Computed values

crystal, system, theory, remark, initial-state O 1s binding energy relative to the average for oxygen in the defect-free film [eV], initial-state ΔBE(O 1s) vs. the same atom without the defect [eV]
InGaZnO4 (amorphous), "O atom (of a hydroxyl; neighbours Ga at 1.83 Å (which has 4 O), Zn at 1.97 Å (4 O); H at 1.003 Å; 1.0 Å from the defect) at interstitial H (charge -1; as a hydroxyl; nearest metals Zn at 2.4 Å, Ga at 2.5 Å, Ga at 2.5 Å, In at 2.7 Å and Zn at 3.2 Å)", DFT (r2SCAN), "not checked against measurements; a learned potential made the glass; metals trap two of the electrons, and in HSE06 such forms are almost never as stable as charge +1; includes a lasting rearrangement of the glass; without the cell's charged background, about 0.2 eV higher per unit of positive charge; with the core hole its sign may differ", 0.28, -0.12